Calculated properties

Q: What does DFT-LDA give for the Zr$_5$Ga$_3$(101) surface (space group I4/mcm, #140) (11.9 Å thick layer)?
A: The workfunction is 3.9 eV.